First-principles data

## adsorbate-free Rh (111) facet, surface Rh atom (bonded to 9 Rh, and to C and Mg of the adsorbate; 0.2 Å above the adsorbate-free surface's top heavy atom) beside intact adsorbed MgCp2, adsorbed at an areal density of 1.01/nm²
r²SCAN on r²SCAN+rVV10 geometries results
remark: partly dissociated, with a bond stretched by over 18%; at best metastable, as a reacted form is lower
atoms-in-molecules (AIM) charge on Rh in the ground state: -0.08 e
Bader charge on core-ionised Rh, counting the hole's positive charge: -0.17 e